formula & space group & system & functional & result \\
\hline
Rh & - & (0001)-oriented slab, approximately 11 Å thick & DFT (PBE) & density of states N(E) averaged over approximately E$_F$ ± 0.2 eV 1.677 states/eV per atom \\
Al$_2$NP(11-20) surface & P3m1, no. 156 & thickness t = 5.2 Å & HSE06 hybrid DFT & E$_{vac}$ − E$_{VBM}$ 5.9 eV \\